| Compound | Case | Theory | Remark | Reaction energy for filling the oxygen vacancy with ½Cl2 (charge state 0 → +1, Fermi level at the CBM, negative if favorable) [eV] | Reaction energy for filling the oxygen vacancy with ½Cl2 (charge state +2 → +1, Fermi level at the CBM, negative if favorable) [eV] |
|---|---|---|---|---|---|
| Cl on O's site in amorphous InGaZnO4 of low density (5.24 g/cm³) | at an O site originally bonded to Ga at 1.82 Å, Zn at 1.90 Å, In at 2.11 Å | DD-PBE0 | a learned potential made the glass; not checked against measurements; one site in one model | -1.32 | -3.27 |